{"formula": "Sb2SiS5", "sg": "P21/c, No. 14", "xc": "r2SCAN+rVV10", "magnetic moment per atom [μB/atom]": 0.0}
{"formula": "MgPt3O4", "sg": "Cmmm", "xc": "DFT (r2SCAN)", "magnetic moment per atom [μB/atom]": 0.0}
{"formula": "MoTiCrAuO6", "sg": "P1, No. 1", "xc": "r2SCAN+U", "magnetic moment per atom [μB/atom]": 0.0}
{"formula": "W2InYN6", "sg": "I-4m2, No. 119", "xc": "DFT (r2SCAN)", "magnetic moment per atom [μB/atom]": 0.0}
{"formula": "As2Se3", "sg": "Pnma, No. 62", "xc": "r2SCAN+D4", "magnetic moment per atom [μB/atom]": 0.0}
{"formula": "V4MnCo3", "sg": "Im-3m", "xc": "DFT (r2SCAN)", "magnetic moment per atom [μB/atom]": 0.7}
{"formula": "ScAl3C3", "sg": "P63/mmc", "xc": "r2SCAN+rVV10", "magnetic moment per atom [μB/atom]": 0.0}
{"formula": "SnOHBr", "sg": "I-4, No. 82", "xc": "r2SCAN+rVV10", "magnetic moment per atom [μB/atom]": 0.0}
{"formula": "Li2Y2Ge2Mo9O24", "sg": "P3m1, No. 156", "xc": "r2SCAN+rVV10", "remark": "the magnetic order is undecided", "magnetic moment per atom [μB/atom]": 0.0}
{"formula": "B2 BeTi", "xc": "DFT (PBEsol)", "magnetic moment per atom [μB/atom]": 0.0}
{"formula": "TaGa2O5", "sg": "I4/m, No. 87", "xc": "DFT (r2SCAN)", "magnetic moment per atom [μB/atom]": 0.0}
{"formula": "Ga3InS6", "sg": "P31, No. 144", "xc": "r2SCAN+rVV10", "magnetic moment per atom [μB/atom]": 0.0}
{"formula": "Mo3Fe2Ag4O14", "sg": "R3m, No. 160", "xc": "r2SCAN+U", "magnetic moment per atom [μB/atom]": 0.0}
{"formula": "Cr3CsO8", "sg": "P-3m1, No. 164", "xc": "r2SCAN+U", "magnetic moment per atom [μB/atom]": 0.0}
{"formula": "FeNaO3", "sg": "Cmcm, No. 63", "xc": "DFT (r2SCAN)", "remark": "the magnetic order is undecided", "magnetic moment per atom [μB/atom]": 0.0}
{"formula": "Ta3N4", "sg": "C2/c, No. 15", "xc": "DFT (r2SCAN)", "magnetic moment per atom [μB/atom]": 0.0}
{"formula": "RuSiO4", "sg": "P1, No. 1", "xc": "DFT (r2SCAN)", "magnetic moment per atom [μB/atom]": 0.0}
{"formula": "MgSnSb2", "sg": "P-4m2", "xc": "r2SCAN+rVV10", "magnetic moment per atom [μB/atom]": 0.0}
{"formula": "MgZn2Be2Te5", "sg": "I-42d", "xc": "r2SCAN+rVV10", "magnetic moment per atom [μB/atom]": 0.0}
{"formula": "TiRhCuAgO4", "sg": "P21/c, No. 14", "xc": "r2SCAN+U", "magnetic moment per atom [μB/atom]": 0.0}
{"formula": "Y2Ca3Sb4", "sg": "P41, No. 76", "xc": "DFT (r2SCAN)", "magnetic moment per atom [μB/atom]": 0.0}
{"formula": "ReUO6", "sg": "P-3, No. 147", "xc": "DFT (r2SCAN)", "magnetic moment per atom [μB/atom]": 0.0}
{"formula": "V2LiF6", "sg": "P321, No. 150", "xc": "r2SCAN+U", "magnetic moment per atom [μB/atom]": 0.6}
{"formula": "Mn3CoGe4", "sg": "R3", "xc": "DFT (r2SCAN)", "magnetic moment per atom [μB/atom]": 1.0}